crystal, symmetry, theory, result
tetragonal AgMg2GaS4, I-42m, DFT (r2SCAN), bulk elastic modulus 63 GPa
DyInO3, P63cm, r²SCAN+rVV10, mean atomic volume 13.9 Å^3/atom